First-principles data

Co4Ga3Sn (R-3m, rhombohedral), Sn-site Si, 1 of 4 replaced by r2SCAN+rVV10 -> D(E) averaged from about 0.4 eV below to about 0.4 eV above EF 0.352 states/eV per atom, near-EF spin polarization 19.84 %, maximum atom-resolved spin moment 0.918 μ_B
LiH2AsOF6 (Imma), neutral Li vacancy, 44-atom cell by DFT-r2SCAN -> mean outward NN displacement Δr around the defect 0.031 angstrom, maximum atomic displacement in the host lattice 0.866 angstrom
Ba2AuP (R-3m), neutral H interstitial, 28-atom cell by DFT-PBEsol (remark: doubtful) -> net spin magnetic moment per cell 0.249 μ_B, maximum atom-resolved spin moment 0.007 μ_B
W3CrB4 (Imm2, orthorhombic) by v2-sregTM -> D(E) averaged from about 0.2 eV below to about 0.2 eV above EF 0.422 states/eV per atom